[DFT-HSE06] Si dangling bond back-bonded to three Si atoms near the Al2O3/Si(001) interface, 0.9 Å into the Si from interface 1, the upper (001) face of Si against Al2O3, total charge +1, reaction: Si-H → bare Si + H in a nearby bond (remark: one path at one site in one model; the products have a lower arrangement; this method missed its lab check): reverse barrier = 0.46 eV
[ωB97M-V//r2SCAN+rVV10] bare TiO2-terminated tetragonal SrTiO3(001), etch step *TiCl + HCl(g) → *TiCl-Cl + H (on 1 O) (HCl splitting its H-Cl bond; once the site has reacted with 1 HCl), 1.21 nm² slab cell (remark: not checked against measurements; a higher saddle may lie on the way; other bonds change too; the product isn't quite the equation's; the saddle covers only a later part of the step; the saddle covers only part of the step; the saddle may be that of another motion): reverse barrier = 1.24 eV
[r2SCAN+rVV10] LaF3(0001), ligand transfer F* + SiHCl(CH3)2 → H* + SiFCl(CH3)2, which hands H to a top La atom (originally bonded to 9 F), 1.33 nm² cell (remark: this method missed its lab check on barriers; a higher saddle may lie on the way; a lower path may exist; the barrier may be largely the molecule's release from another site; the saddle covers only a later part of the step; the saddle covers only part of the step): reverse barrier (from the adsorbed products) = 0.13 eV
[DFT-HSE06] Ge dangling bond back-bonded to three O atoms near the GeO2/Ge(001) interface, 3.7 Å into the amorphous GeO2 from interface 2, total charge 0, reaction: Ge-H + NH3 → Ge-NH2 + H2 (remark: one path at one site in one model; the bonds that change differ from those named; the products have a lower arrangement; not checked against measurements): reverse barrier = 0.99 eV, reaction energy (final less initial state) = 0.28 eV
[RPBE//r2SCAN+rVV10] bare Si(100) with tilted surface dimers in a p(2×2) arrangement, etch step COF2(g) → COF (on 2 Si) + F (on 1 Si) (COF2 breaking its C-F bond), 1.18 nm² slab cell (remark: not checked against measurements; the path starts from an adduct; the saddle covers only a later part of the step; the saddle covers only part of the step): reverse barrier = 1.98 eV
[DFT-r2SCAN] interfacial Si dangling bond with two Si and one Ge neighbours at SiO2 on Si0.5Ge0.5(001) coherently strained to Si, 0.8 Å into the Si0.5Ge0.5 from interface 2, total charge +1, reaction: Si-H + H on an anion → bare Si + H2 (remark: one path at one site in one model; the same calculation in HSE06 missed its lab check): reverse barrier = 0.36 eV
[DFT-r2SCAN] V_N near the Si3N4/Al0.25Ga0.75N interface on the polar faces of Al0.25Ga0.75N, 1.4 Å into the amorphous Si3N4 from interface 2, the N face, (000-1), of Al0.25Ga0.75N against Si3N4, total charge +1, reaction: the N vacancy + H2 → 2 H on its cations (remark: one path at one site in one model; the bonds that change differ from those named; not checked against measurements): reverse barrier = 1.15 eV
[HISS] an O vacancy near the interface of amorphous HfO2 on amorphous SiO2 (model 2), 0.3 Å into the amorphous HfO2 from interface 1, total charge 0, reaction: the O vacancy + H2 → 2 H on its cations (remark: one path at one site in one model; the H2 is bound to the site; may include a change elsewhere in the stack; not checked against measurements): reverse barrier = 1.56 eV